r²SCAN + SOC + Boltzmann transport gives Pd5AgP [#123] (remark: the same calculation in r2SCAN missed its lab check) a phonon-limited resistivity at 295 K (along a) of 9.37 μΩ cm, a phonon-limited resistivity at 295 K (along c) of 11.1 μΩ cm and a phonon-limited resistivity at 295 K (averaged over directions) of 9.89 μΩ cm.
r²SCAN + Boltzmann transport with electron-phonon scattering predicts that TiP-type HfP [P63/mmc] (remark: this method missed its lab check) has a phonon-limited resistivity at 295 K (along a) of 23.6 μΩ cm, a phonon-limited resistivity at 295 K (along c) of 41.3 μΩ cm, a phonon-limited resistivity at 295 K (from the conductivity's mean over directions) of 27.5 μΩ cm and an electron mean free path at 295 K, as ρλ over the phonon-limited resistivity of 9.17 nm.
r²SCAN + Boltzmann transport predicts that L12 Al3Sc [Pm-3m] (remark: this method missed its lab check) has a phonon-limited resistivity at 295 K of 6.12 μΩ cm, a phonon-limited resistivity at 373 K of 8.16 μΩ cm and a phonon-limited resistivity at 673 K of 15.8 μΩ cm.
r²SCAN + Boltzmann transport with electron-phonon scattering predicts that TiS [#187] (remark: this method missed its lab check) has a phonon-limited resistivity at 295 K (along a) of 36.3 μΩ cm, a phonon-limited resistivity at 295 K (along c) of 22.5 μΩ cm, a phonon-limited resistivity at 295 K (from the conductivity's mean over directions) of 30.1 μΩ cm and an electron mean free path at 295 K, as ρλ over the phonon-limited resistivity of 28.5 nm.
PBEsol + Boltzmann transport predicts that D022 Al3Nb (Strukturbericht D0_22) (remark: the same calculation in r2SCAN missed its lab check) has a phonon-limited resistivity at 295 K (along a) of 23.5 μΩ cm, a phonon-limited resistivity at 295 K (along c) of 19.4 μΩ cm and a phonon-limited resistivity at 295 K (averaged over directions) of 22.0 μΩ cm.
RPBE + Boltzmann transport with electron-phonon scattering predicts that B2 ScAl (remark: the same calculation in r2SCAN missed its lab check) has a phonon-limited resistivity at 295 K of 16.8 μΩ cm and an electron mean free path at 295 K, as ρλ over the phonon-limited resistivity of 11.6 nm.
PBEsol + Boltzmann transport predicts that Sc3MgRu2 [#123] (remark: the same calculation in r2SCAN missed its lab check) has a phonon-limited resistivity at 295 K (along a) of 13.3 μΩ cm, a phonon-limited resistivity at 295 K (along c) of 10.5 μΩ cm and a phonon-limited resistivity at 295 K (averaged over directions) of 12.2 μΩ cm.
r²SCAN + Boltzmann transport predicts that Al2NiSc [#63] (remark: this method missed its lab check) has a phonon-limited resistivity at 295 K (along a) of 11.3 μΩ cm, a phonon-limited resistivity at 295 K (along b) of 21.1 μΩ cm, a phonon-limited resistivity at 295 K (along c) of 24.2 μΩ cm and a phonon-limited resistivity at 295 K (averaged over directions) of 16.9 μΩ cm.
r²SCAN + Boltzmann transport with electron-phonon scattering predicts that Pd5InP [P4/mmm] (remark: this method missed its lab check) has a phonon-limited resistivity at 295 K (along a) of 15.2 μΩ cm, a phonon-limited resistivity at 295 K (along c) of 9.48 μΩ cm, a phonon-limited resistivity at 295 K (from the conductivity's mean over directions) of 12.6 μΩ cm and an electron mean free path at 295 K, as ρλ over the phonon-limited resistivity of 23.7 nm.
RPBE + Boltzmann transport with electron-phonon scattering gives PdBi2 [I4/mmm] (remark: the same calculation in r2SCAN missed its lab check; without dispersion, so weakly bound layers or chains may lie too far apart; the lattice has imaginary phonons at 295 K in one or more functionals) a phonon-limited resistivity at 295 K (along a) of 29.8 μΩ cm, a phonon-limited resistivity at 295 K (along c) of 37.0 μΩ cm, a phonon-limited resistivity at 295 K (from the conductivity's mean over directions) of 31.9 μΩ cm and an electron mean free path at 295 K, as ρλ over the phonon-limited resistivity of 3.97 nm.
PBEsol + Boltzmann transport with electron-phonon scattering predicts that SrTl [#221] (remark: the same calculation in r2SCAN missed its lab check; the phonons aren't converged) has a phonon-limited resistivity at 295 K of 30.4 μΩ cm and an electron mean free path at 295 K, as ρλ over the phonon-limited resistivity of 4.49 nm.
RPBE + Boltzmann transport with electron-phonon scattering predicts that rock-salt SnP (remark: the same calculation in r2SCAN missed its lab check) has a phonon-limited resistivity at 295 K of 10.8 μΩ cm and an electron mean free path at 295 K, as ρλ over the phonon-limited resistivity of 8.70 nm.
r²SCAN + Boltzmann transport with electron-phonon scattering gives B19 Mg0.5Cd0.5 (short axis b, intermediate axis a, long axis c) (remark: this method missed its lab check) a phonon-limited resistivity at 295 K (along a) of 6.49 μΩ cm, a phonon-limited resistivity at 295 K (along b) of 5.25 μΩ cm, a phonon-limited resistivity at 295 K (along c) of 7.78 μΩ cm, a phonon-limited resistivity at 295 K (from the conductivity's mean over directions) of 6.34 μΩ cm and an electron mean free path at 295 K, as ρλ over the phonon-limited resistivity of 20.2 nm.
PBEsol + Boltzmann transport with electron-phonon scattering predicts that L21 ScCu2In (remark: the same calculation in r2SCAN missed its lab check) has a phonon-limited resistivity at 295 K of 14.1 μΩ cm and an electron mean free path at 295 K, as ρλ over the phonon-limited resistivity of 9.37 nm.
RPBE + Boltzmann transport predicts that Ca2MgPd2 [#71] (remark: the same calculation in r2SCAN missed its lab check) has a phonon-limited resistivity at 295 K (along a) of 5.73 μΩ cm, a phonon-limited resistivity at 295 K (along b) of 6.50 μΩ cm, a phonon-limited resistivity at 295 K (along c) of 8.07 μΩ cm and a phonon-limited resistivity at 295 K (averaged over directions) of 6.63 μΩ cm.
PBEsol + Boltzmann transport predicts that Al2Y [Fd-3m] (remark: the same calculation in r2SCAN missed its lab check) has a phonon-limited resistivity at 295 K of 34.2 μΩ cm, a phonon-limited resistivity at 373 K of 43.2 μΩ cm and a phonon-limited resistivity at 673 K of 69.7 μΩ cm.
RPBE + Boltzmann transport predicts that D023 Al3Zr (D0₂₃ structure) (remark: the same calculation in r2SCAN missed its lab check) has a phonon-limited resistivity at 295 K (along a) of 9.01 μΩ cm, a phonon-limited resistivity at 295 K (along c) of 18.4 μΩ cm and a phonon-limited resistivity at 295 K (averaged over directions) of 10.8 μΩ cm.
r²SCAN + Boltzmann transport with electron-phonon scattering gives hexagonal RhB (remark: this method missed its lab check) a phonon-limited resistivity at 295 K (along a) of 8.57 μΩ cm, a phonon-limited resistivity at 295 K (along c) of 5.64 μΩ cm, a phonon-limited resistivity at 295 K (from the conductivity's mean over directions) of 7.31 μΩ cm and an electron mean free path at 295 K, as ρλ over the phonon-limited resistivity of 25.4 nm.
r²SCAN + Boltzmann transport with electron-phonon scattering predicts that Li2AgIn [#216] (remark: this method missed its lab check) has a phonon-limited resistivity at 295 K of 7.86 μΩ cm and an electron mean free path at 295 K, as ρλ over the phonon-limited resistivity of 12.4 nm.
r²SCAN + SOC + Boltzmann transport predicts that PtCd [P4/mmm] (remark: the same calculation in r2SCAN missed its lab check) has a phonon-limited resistivity at 295 K (along a) of 5.10 μΩ cm, a phonon-limited resistivity at 295 K (along c) of 3.13 μΩ cm and a phonon-limited resistivity at 295 K (averaged over directions) of 4.22 μΩ cm.
r²SCAN + Boltzmann transport with electron-phonon scattering gives C15 ZrMo2 (remark: this method missed its lab check) a phonon-limited resistivity at 295 K of 12.9 μΩ cm and an electron mean free path at 295 K, as ρλ over the phonon-limited resistivity of 9.34 nm.
r²SCAN + SOC + Boltzmann transport predicts that L12 TiRh3 (remark: the same calculation in r2SCAN missed its lab check) has a phonon-limited resistivity at 295 K of 12.3 μΩ cm, a phonon-limited resistivity at 373 K of 15.9 μΩ cm and a phonon-limited resistivity at 673 K of 29.2 μΩ cm.
RPBE + Boltzmann transport with electron-phonon scattering gives Li [Im-3m] a phonon-limited resistivity at 295 K of 10.3 μΩ cm and an electron mean free path at 295 K, as ρλ over the phonon-limited resistivity of 9.43 nm.
r²SCAN + Boltzmann transport with electron-phonon scattering gives epsilon1-Cu3Ge [Pmmn] (axes a < c < b) (remark: this method missed its lab check) a phonon-limited resistivity at 295 K (along a) of 6.16 μΩ cm, a phonon-limited resistivity at 295 K (along b) of 7.48 μΩ cm, a phonon-limited resistivity at 295 K (along c) of 9.21 μΩ cm, a phonon-limited resistivity at 295 K (from the conductivity's mean over directions) of 7.41 μΩ cm and an electron mean free path at 295 K, as ρλ over the phonon-limited resistivity of 12.8 nm.
r²SCAN + Boltzmann transport gives ordered PtCd0.5Zn0.5 [#123] (remark: this method missed its lab check) a phonon-limited resistivity at 295 K (along a) of 3.85 μΩ cm, a phonon-limited resistivity at 295 K (along c) of 2.70 μΩ cm and a phonon-limited resistivity at 295 K (averaged over directions) of 3.37 μΩ cm.
r²SCAN + Boltzmann transport with electron-phonon scattering predicts that L12 Ni3Ge (remark: this method missed its lab check) has a phonon-limited resistivity at 295 K of 36.3 μΩ cm and an electron mean free path at 295 K, as ρλ over the phonon-limited resistivity of 6.98 nm.
PBEsol + Boltzmann transport with electron-phonon scattering gives rock-salt YBi [Fm-3m] (remark: the same calculation in r2SCAN missed its lab check; without dispersion, so weakly bound layers or chains may lie too far apart) a phonon-limited resistivity at 295 K of 20.1 μΩ cm and an electron mean free path at 295 K, as ρλ over the phonon-limited resistivity of 25.7 nm.